Simulation summary

Q: What does B3LYP-D4/C-PCM give for the third transition state in the aqueous cleavage of the Si-O bond of SiF3-OHf(OH)3 (a cluster model of a silicate of Hf) by F⁻ (3 further explicit waters, etchant at 1 mol/L, associative path; at this point: Si-O forms and H transfer)?
A: The distance between the central Si and the leaving O is 1.706 Å, the imaginary frequency magnitude is 86 1/cm, the interatomic distance r(Si-O) for the developing bond is 2.961 Å and the angle θ between the incipient bond and the bond to the leaving group (LG) is 73 degrees.

Task: estimate the B3LYP-D4/C-PCM result for the first transition state in the aqueous cleavage of the Si-O bond of Si(OSiH3)2F-OSiH3 (a cluster model of SiO2) by NH2OH (by its O) (3 further explicit waters, etchant at 1 mol/L, associative path; at this point: Si-O forms).
Answer: distance between the central Si and the leaving O 1.626 Å, imaginary frequency magnitude 109 1/cm, interatomic distance r(Si-O) for the developing bond 2.396 Å and angle θ between the incipient bond and the bond to the leaving group (LG) 79 degrees

Q: What does B3LYP-D4/C-PCM give for the fourth transition state in the aqueous cleavage of the Si-O bond of Si(OH)F2-OSiH3 (a cluster model of SiO2) by acid hydrolysis with H3O⁺ (6 further explicit waters, etchant at 1 mol/L, associative path; at this point: Si-O breaks)?
A: The distance between the central Si and the leaving O is 2.201 Å and the imaginary frequency magnitude is 137 1/cm.

Task: estimate the B3LYP-D4/C-PCM result for the intermediate in the aqueous cleavage of the Si-O bond of Si(OH)3-OSi(NH2)3 (a cluster model of silicon oxynitride) by HF (3 further explicit waters, etchant at 1 mol/L, associative path; at this point: adduct).
Answer: distance between the central Si and the leaving O 1.724 Å, Si-F bond length (entering group) 1.763 Å and angle of the new bond relative to the bond to the leaving group 179 degrees

Q: What does B3LYP-D4/C-PCM give for the first transition state in the aqueous cleavage of the Si-O bond of Si(CH3)(OH)2-OSiH3 (a cluster model of a low-k organosilicate) by acid hydrolysis with H3O⁺ (1 further explicit water, etchant at 1 mol/L, associative path; at this point: Si-O forms and H transfer)?
A: The distance between the central Si and the leaving O is 1.795 Å, the imaginary frequency magnitude is 134 1/cm, the interatomic distance r(Si-O) for the developing bond is 2.309 Å and the angle θ between the incipient bond and the bond to the leaving group (LG) is 172 degrees.

Task: estimate the B3LYP-D4/C-PCM result for the first intermediate in the aqueous cleavage of the Si-O bond of Si(OH)F2-OH by H2F3⁻ (3 further explicit waters, etchant at 1 mol/L, associative path; at this point: adduct).
Answer: distance between the central Si and the leaving O 1.676 Å

Q: What does B3LYP-D4/C-PCM give for the second transition state in the aqueous cleavage of the Si-O bond of Si(OH)3-OSi(CH3)3 (a cluster model of a silylated oxide or low-k film) by acid hydrolysis with H3O⁺ (3 further explicit waters, etchant at 1 mol/L, associative path; at this point: Si-O breaks and H transfer)?
A: The distance between the central Si and the leaving O is 2.114 Å and the imaginary frequency magnitude is 469 1/cm.

Task: estimate the B3LYP-D4/C-PCM result for the first intermediate in the aqueous cleavage of the Si-O bond of Si(CH2Cl)(CH3)2-OSiH3 (a cluster model of a silylated oxide or low-k film) by water (3 further explicit waters, in pure water, associative path; at this point: adduct).
Answer: distance between the central Si and the leaving O 1.814 Å

Q: What does B3LYP-D4/C-PCM give for the second transition state for hydrolysis of the Si–O bond in the SiO2 cluster model SiF3-OSiH3 in water (no further explicit waters, etchant at 1 mol/L, associative path; at this point: H transfer)?
A: The distance between the central Si and the leaving O is 1.812 Å and the imaginary frequency magnitude is 1425 1/cm.

Q: What does B3LYP-D4/C-PCM give for the first transition state in the aqueous cleavage of the Si-O bond of SiF3-OZr(OH)3 (a cluster model of a silicate of Zr) by HF with H3O⁺ (3 further explicit waters, etchant at 1 mol/L, its parts already together, associative path; at this point: Si-F forms and H transfer)?
A: The distance between the central Si and the leaving O is 1.589 Å, the imaginary frequency magnitude is 143 1/cm, the interatomic distance r(Si-F) for the developing bond is 2.354 Å and the angle θ between the incipient bond and the bond to the leaving group (LG) is 83 degrees.

Q: What does B3LYP-D4/C-PCM give for the second transition state in the aqueous cleavage of the Si-O bond of Si(OH)3-OH by water (no further explicit waters, etchant at 1 mol/L, associative path; at this point: Si-O breaks and H transfer)?
A: The distance between the central Si and the leaving O is 1.905 Å and the imaginary frequency magnitude is 1253 1/cm.

Task: estimate the B3LYP-D4/C-PCM result for the third transition state in the aqueous cleavage of the Si-O bond of Si(CH2CH2CF3)(OH)2-OSiH3 (a cluster model of a low-k film or a silane's monolayer) by HF (3 further explicit waters, etchant at 1 mol/L, associative path; at this point: Si-O breaks).
Answer: distance between the central Si and the leaving O 2.349 Å and imaginary frequency magnitude 109 1/cm

Q: What does B3LYP-D4/C-PCM give for the first intermediate in the aqueous cleavage of the Si-O bond of Si(OH)F2-OSiH3 (a cluster model of SiO2) by H3PO4 (1 further explicit water, etchant at 1 mol/L, associative path; at this point: adduct)?
A: The distance between the central Si and the leaving O is 1.670 Å.

Q: What does B3LYP-D4/C-PCM give for the Si(OSiH3)3-OH cluster model of SiO2 at the second transition state of NH3-mediated Si–O bond hydrolysis in water (3 further explicit waters, etchant at 1 mol/L, associative path; at this point: H transfer)?
A: The distance between the central Si and the leaving O is 1.690 Å and the imaginary frequency magnitude is 564 1/cm.

Task: estimate the B3LYP-D4/C-PCM result for the first intermediate in the aqueous cleavage of the Si-O bond of Si(OH)2-O in the ring Si(OH)2O(SiH2O)4 (a cluster model of SiO2) by H3PO4 with H3O⁺ (3 further explicit waters, etchant at 1 mol/L, its parts already together, associative path; at this point: adduct).
Answer: distance between the central Si and the leaving O 1.771 Å

Q: What does B3LYP-D4/C-PCM give for the first intermediate in the aqueous cleavage of the Si-O bond of Si-OH at a corner of the cage Si4O6, whose other corners bear H (a cluster model of SiO2) by acid hydrolysis with H3O⁺ (3 further explicit waters, etchant at 1 mol/L, associative path; at this point: adduct)?
A: The distance between the central Si and the leaving O is 1.644 Å.